Simulation summary

elemental silicon (Si), complex formed by a substitutional gold atom and a substitutional boron atom, charge +1, spin 1/2, about C3v symmetry, nucleus: Si with 4 Si at 2.35 to 2.38 Å, 6.2 Å from the atom with the most spin, mean of 3 alike by DD-PBE0 on HSE06 geometries (remark: sensitive to the k-mesh) => spin density integrated over the atom's Voronoi cell 0.024 electrons